First-principles data

CaMg2VO4 (R-3m) by r2SCAN+U => ΔHf -2.81 eV atom⁻¹
orthorhombic Ni3FeMo2Si3 (Pnma) by r2SCAN meta-GGA => ΔHf -0.44 eV atom⁻¹